{"formula": "bare Mo(110)", "case": "surface Mo atom (bonded to H and 10 Mo, and to Si of the adsorbate; level with the adsorbate-free surface's top heavy atom; one of 2 alike) beside intact adsorbed SiH2(NHtBu)2, coverage 0.65 per nm²", "xc": "PBEsol ΔSCF on r²SCAN+rVV10 geometries", "remark": "its lab check passed, but had no case like this; at best metastable, as a reacted form is lower", "core-level Mo 3d5/2 binding energy (from the Fermi level, calibrated to one measured line) [eV]": 227.54, "core-level Mo 3d5/2 binding-energy shift (relative to the substrate's own line) [eV]": -0.35}